First-principles data

With the study of adsorption in HSE06 (starting from r2SCAN+rVV10's structures), we obtain for a (102)-oriented CdZnTe2 surface in I-42d an O adsorption energy (HSE06) of 2.10 eV, a S adsorption energy (HSE06) of 0.79 eV and an oxygen adsorption energy minus sulfur adsorption energy with the HSE06 hybrid functional of 1.31 eV.
Calculations on a (101)-oriented CaB4 surface in Pnma with the study of adsorption in HSE06 (starting from r2SCAN's structures) yield an O adsorption energy (HSE06) of -2.50 eV, a S adsorption energy (HSE06) of -3.15 eV and an oxygen adsorption energy minus sulfur adsorption energy with the HSE06 hybrid functional of 0.66 eV.